First-principles data

[r²SCAN+rVV10] rhombohedral NiBaGe2 [R-3m, rhombohedral], (11-20) facet, film 6.1 angstroms in thickness: work function φ = 3.06 eV
[LDA] GeTe, As substituting for Te (2-fold site) in a sheet, 1 in 16: work function φ = 4.69 eV
[r²SCAN] monoclinic In2AgBa2 [C2/m, monoclinic], (010) facet, film 7.8 angstroms in thickness: work function φ = 2.42 eV
[r²SCAN] tetragonal Sn2Si3C2Ge3 [I-4m2, tetragonal], (100) facet, film 3.7 angstroms in thickness (remark: doubtful: the cells may differ in a second way, such as a distortion that only some of them made, so their differences needn't come from the stated change): work function φ = 4.52 eV
[HSE06] monoclinic ZnNi8Ir2 [C2/m, monoclinic], (100) facet, film 12.2 angstroms in thickness: work function φ = 4.55 eV
[HSE06] tetragonal Ga2Ag2Ca [P4/nmm, tetragonal], (100) facet, film 6.4 angstroms in thickness: work function φ = 3.64 eV
[rVV10] triclinic AgC2S2O6F6 (silver(II) triflate) [P-1, triclinic], two-dimensional (2D) nanosheet, thickness of 2 layers: work function φ = 7.08 eV
[GGA-PBEsol] orthorhombic InY3S [Cmcm, orthorhombic], (100) facet, film 3.9 angstroms in thickness: work function φ = 2.82 eV